Calculated properties

r2SCAN+rVV10 run on monoclinic Ba3Sn2As4 [P21/c, no. 14] finished: shear modulus G = 24 GPa, modulus of elasticity in tension = 60 GPa
r2SCAN run on orthorhombic TbFeB4 [Pbam, no. 55] finished: shear modulus G = 189 GPa, modulus of elasticity in tension = 430 GPa